Q: What does HSE06-D3(BJ)//r2SCAN+rVV10 with a CCSD(T) cluster correction give for the etch step (*O)SiF3 + Cl(g) → *O• + SiClF3(g) (Cl• breaking the last Si-O back bond, from the Si side; once the site has reacted with 2 HF) on α-cristobalite SiO2(101) with 4.9 F per nm² (1.63 nm² cell) (remark: not checked against measurements; without the halogen atom's spin-orbit coupling)?
A: The adsorption energy of the reactant in the initial state, negative when bound is -0.16 eV, the energy of the separated products relative to the separated reactants is 1.64 eV and the ΔE from separated reactants to adsorbed products, prior to desorption is 1.27 eV.